Simulation summary

1. Ba3CaU2S9 in P-3m1: r2SCAN+rVV10 net spin moment 0.00 μ_B/atom
2. Ba3Sr7In4 in C2/m: DFT (r2SCAN) C44 11.2 GPa, C55 5.5 GPa, C66 11.4 GPa, C15 -5.3 GPa, C25 1.2 GPa, C35 -6.3 GPa
3. YRuPtGe2 in I-4m2: DFT (r2SCAN) compression modulus 151 GPa
4. HfMo5 in Cmmm: DFT (r2SCAN) ρλ along the worst axis 8.42 ×10⁻¹⁶ Ω m²
5. La4Pt2Ga5 in P2/m: DFT (r2SCAN) real dielectric function ε1(633 nm) -7.3, imaginary part of the dielectric function at 633 nm 16
6. Sr3AgGa in Cmcm: r2SCAN+rVV10 real dielectric function ε1(633 nm) -6.3, imaginary part of the dielectric function at 633 nm 8.5
7. Ag2Hg3US6 in C2/m: r2SCAN+rVV10 electron density-of-states effective mass 23 m0, conduction-band effective DOS at room temperature 2.8e+21 cm^-3, energy separation between the two lowest conduction bands 0.00 eV, mh 1.2 m0, density of states effective mass of holes 2.9 m0, 300 K effective density of valence-band states NV 1.2e+20 cm^-3
8. Ca2LaAgF8 in I4/mmm: r2SCAN shifted to the HSE06 gap direct absorption onset at α = 1 μm⁻¹ 6.60 eV, theoretical energy difference ΔE (absorption onset minus band gap) 1.05 eV, direct absorption onset at α = 10 μm⁻¹ 8.55 eV, linear absorption coefficient (direct transitions, 589 nm) 0.00 per μm, ideal PCE at 0.5 μm absorber thickness (direct transitions only) 0.0 %
9. Y4GeP3 in Pm-3m: DFT (r2SCAN) L* 62, redness (a*) 1, CIE 1976 b* coordinate 2, CIE 1976 a,b chroma 2
10. ZrTiW in Imma: DFT (r2SCAN) EFG Vzz (Zr) 4.78 ×10²¹ V/m², EFG asymmetry parameter η at the Zr site 0.90, magnitude of the Zr quadrupole coupling constant 20.4 MHz, highest pure quadrupole resonance frequency of zirconium 5.47 MHz, EFG Vzz (Ti) -2.78 ×10²¹ V/m², EFG asymmetry parameter η at the Ti site 0.83
11. CoNb2(P2O7)3 in P21/c: r2SCAN+U shortest P–O distance 1.47 Å, shortest Nb–O distance 1.95 Å, shortest Co–O distance 2.05 Å
12. Li3MnCl6 in P21/c: r2SCAN+U average Bader volume of Li 3.9 Å3, average Bader volume of Mn 9.7 Å3, average Bader volume of Cl 30.2 Å3